DFT results

| Formula | System | Method | Remark | top of the occupied states relative to that of the polar orthorhombic Pca2_1 film, anion-aligned [eV] | Lowest unoccupied level relative to that of the polar Pca21 film, aligned at the anions [eV] |
|---|---|---|---|---|---|
| monoclinic HfO2 (P21/c) alloyed with Ce at 12.5% of the metal sites | in-plane cell vectors of the polar phase's (001) plane scaled by -2% biaxial strain, own orientation of lowest energy, one special quasi-random Hf28Ce4O64 cell | HSE06 on r2SCAN+rVV10 geometries | not checked against measurements; the monoclinic phase is strongly distorted | -0.18 | -0.02 |
| polar orthorhombic (Pca21) ZrO2 with In on 6.25% of the cation sites and compensating vacancies on 1.56% of the O sites | clamped to the polar phase's (111) plane at 0% biaxial strain, in its own lowest orientation, one quasi-random Zr30In2O63 cell | HSE06 on r2SCAN+rVV10 geometries | not checked against measurements | 0.00 | 0.00 |
| non-polar Pbcn phase of Hf0.5Zr0.5O2 with 6.25% of the cations replaced by Sn | in-plane cell vectors of the polar phase's (001) plane scaled by 0% biaxial strain, own orientation of lowest energy, one special quasi-random Hf15Zr15Sn2O64 cell | HSE06 on r2SCAN+rVV10 geometries | not checked against measurements | -0.33 | 0.01 |
| monoclinic (P21/c) Hf0.5Zr0.5O2 with Er on 6.25% of the cation sites and compensating vacancies on 1.56% of the O sites | clamped to the polar phase's (001) plane at +2% biaxial strain, in its own lowest orientation, one quasi-random Hf15Zr15Er2O63 cell | HSE06 on r2SCAN+rVV10 geometries | not checked against measurements; 4f levels left out | 0.10 | 0.42 |
| antipolar orthorhombic Pbca HfO2 with a gadolinium cation fraction of 6.25% and a compensating oxygen-vacancy concentration of 1.56% of O sites | in-plane cell vectors of the polar phase's (001) plane scaled by +3% biaxial strain, own orientation of lowest energy, one special quasi-random Hf30Gd2O63 cell | HSE06 on r2SCAN+rVV10 geometries | not checked against measurements; 4f levels left out | 0.02 | 0.55 |
| (Al, Ta)-codoped t-HfO2 (P42/nmc) with dopants on 6.25% and 6.25% of cation sites, respectively | in-plane cell vectors of the polar phase's (001) plane scaled by 0% biaxial strain, own orientation of lowest energy, one special quasi-random Hf28Al2Ta2O64 cell | HSE06 on r2SCAN+rVV10 geometries | not checked against measurements; the tetragonal cell is distorted, and is tetragonal only on average | -0.16 | -0.13 |
| monoclinic (P21/c) HfO2 with La on 6.25% of the cation sites and compensating vacancies on 1.56% of the O sites | clamped to the polar phase's (001) plane at -1% biaxial strain, in its own lowest orientation, one quasi-random Hf30La2O63 cell | HSE06 on r2SCAN+rVV10 geometries | not checked against measurements | -0.03 | 0.08 |
| Er-doped tetragonal (P42/nmc) HfO2 with Er on 6.25% of cation sites and compensating vacancies on 1.56% of O sites | in-plane cell vectors of the polar phase's (111) plane scaled by 0% biaxial strain, own orientation of lowest energy, one special quasi-random Hf30Er2O63 cell | HSE06 on r2SCAN+rVV10 geometries | not checked against measurements; the tetragonal cell is distorted, and is tetragonal only on average; 4f levels left out | -0.08 | 1.13 |
| ZrO2 (Pca2₁) | pinned to the (101) surface mesh of the polar phase at -1% biaxial strain, own lowest-energy film orientation | HSE06 on r2SCAN+rVV10 geometries | not checked against measurements | 0.00 | 0.00 |
| Hf0.5Zr0.5O2 in the antipolar Pbca structure with a cation-site Ce doping level of 6.25% | in-plane cell vectors of the polar phase's (001) plane scaled by +3% biaxial strain, own orientation of lowest energy, one special quasi-random Hf15Zr15Ce2O64 cell | HSE06 on r2SCAN+rVV10 geometries | not checked against measurements | -0.07 | 0.08 |
| non-polar orthorhombic (Pbcn) HfO2 with Ti on 6.25% of the cation sites | clamped to the polar phase's (001) plane at +1% biaxial strain, in its own lowest orientation, one quasi-random Hf30Ti2O64 cell | HSE06 on r2SCAN+rVV10 geometries | not checked against measurements | -0.19 | 0.07 |
| monoclinic P21/c ZrO2 with uncompensated V_O on 1.56% of the O sites | epitaxially constrained to the polar phase's +2% biaxially strained (111) plane, in its own most stable orientation, Zr32O63 cell | HSE06 on r2SCAN+rVV10 geometries | not checked against measurements | -0.15 | 0.01 |
| Y-doped monoclinic HfO2 (P21/c) with Y on 6.25% of cation sites and charge-compensating vacancies on 1.56% of O sites | in-plane cell vectors of the polar phase's (001) plane scaled by +2% biaxial strain, own orientation of lowest energy, one special quasi-random Hf30Y2O63 cell | HSE06 on r2SCAN+rVV10 geometries | not checked against measurements | 0.11 | 0.23 |
| P42/nmc tetragonal modification of Hf0.5Zr0.5O2 | in-plane cell vectors of the polar phase's (101) plane scaled by -1% biaxial strain, own orientation of lowest energy, one special quasi-random Hf16Zr16O64 cell | HSE06 on r2SCAN+rVV10 geometries | not checked against measurements | -0.14 | 0.09 |
| Nd-doped tetragonal (P42/nmc) ZrO2 with Nd on 6.25% of cation sites and compensating vacancies on 1.56% of O sites | in-plane cell vectors of the polar phase's (111) plane scaled by -2% biaxial strain, own orientation of lowest energy, one special quasi-random Zr30Nd2O63 cell | HSE06 on r2SCAN+rVV10 geometries | not checked against measurements; 4f levels left out | -0.07 | 0.38 |
| tetragonal (P42/nmc) HfO2 with Be on 3.12% of the cation sites and compensating vacancies on 1.56% of the O sites | clamped to the polar phase's (111) plane at +2% biaxial strain, in its own lowest orientation, one quasi-random Hf31BeO63 cell | HSE06 on r2SCAN+rVV10 geometries | not checked against measurements; the tetragonal cell is distorted, and is tetragonal only on average | -0.14 | 0.25 |
| (Y, Nb):ZrO2, antipolar orthorhombic Pbca, Y/(all cations) = 6.25%, Nb/(all cations) = 6.25% | in-plane cell vectors of the polar phase's (001) plane scaled by +2% biaxial strain, own orientation of lowest energy, one special quasi-random Zr28Y2Nb2O64 cell | HSE06 on r2SCAN+rVV10 geometries | not checked against measurements | -0.08 | -0.16 |
| t-phase ZrO2 (space group P42/nmc) with 6.25 cation% Sn | in-plane cell vectors of the polar phase's (111) plane scaled by -2% biaxial strain, own orientation of lowest energy, one special quasi-random Zr30Sn2O64 cell | HSE06 on r2SCAN+rVV10 geometries | not checked against measurements | -0.10 | 0.21 |
| polar orthorhombic HfO2 (space group 29) with cation-site Sc at 6.25% and compensating O vacancies on 1.56% of the O sublattice | in-plane cell vectors of the polar phase's (001) plane scaled by 0% biaxial strain, own orientation of lowest energy, one special quasi-random Hf30Sc2O63 cell | HSE06 on r2SCAN+rVV10 geometries | not checked against measurements | 0.00 | 0.00 |
| non-polar Pbcn phase of Hf0.5Zr0.5O2 with 12.5% of the cations replaced by Ti | in-plane cell vectors of the polar phase's (111) plane scaled by +2% biaxial strain, own orientation of lowest energy, one special quasi-random Hf14Zr14Ti4O64 cell | HSE06 on r2SCAN+rVV10 geometries | not checked against measurements | -0.19 | 0.17 |
| Sr-doped monoclinic Hf0.5Zr0.5O2 (P21/c) with Sr on 6.25% of cation sites and charge-compensating vacancies on 3.12% of O sites | in-plane cell vectors of the polar phase's (001) plane scaled by +2% biaxial strain, own orientation of lowest energy, one special quasi-random Hf15Zr15Sr2O62 cell | HSE06 on r2SCAN+rVV10 geometries | not checked against measurements | 0.04 | 0.32 |